Calculations on Na<sub>2</sub>Cr<sub>2</sub>PuS<sub>6</sub> (space group No. 12) with r2SCAN meta-GGA yield a minimum Cr–S interatomic distance of 2.43 angstrom, a minimum Pu–S interatomic distance of 2.67 angstrom and a minimum Na–S interatomic distance of 2.80 angstrom.
Calculations on HgPdRh2O6 (space group Cmmm) with r2SCAN meta-GGA yield a magnetization of 0.13 T and a spin polarization at the Fermi level of -46 %.